PET-OMAD-S (machine-learned potential) gives a sheet of GeSe (+2.4% uniaxial strain along a shortest lattice vector) a lowest optical phonon at the zone centre (negative if imaginary) of 70.19 cm⁻¹.
PET-MAD-S 1.6 (machine-learned potential) predicts that Ga2AlP2As (space group P3m1) has a lowest optical phonon at the zone centre (negative if imaginary) of 66.07 cm⁻¹.
PET-OMat-S (machine-learned potential) gives InGa5P3Sb3 (space group Cm) a lowest optical phonon at the zone centre (negative if imaginary) of 43.25 cm⁻¹.
PET-OMat-S (machine-learned potential) predicts that a 2D form of ordered SnS$_{0.5}$Se$_{0.5}$ has a lowest optical phonon at the zone centre (negative if imaginary) of 51.65 cm⁻¹.